Calculations on ZnAl2SnN4 (I-4) (lattice fixed to that of ZnGa2SnN4) with r2SCAN meta-GGA yield a calculated band gap of 1.99 eV.
With BLYP, we obtain for SrZnC2O6 (R-3) (+1.5% biaxial strain in the (10-10) plane) a calculated band gap of 3.68 eV.
With r2SCAN meta-GGA, we obtain for Pt3CuAl2 (P4/mmm) (lattice fixed to that of Rh3CuAl2) a calculated band gap of 0.00 eV.
Calculations on RuRh (Pmma) with GGA-PBEsol yield a calculated band gap of 0.00 eV.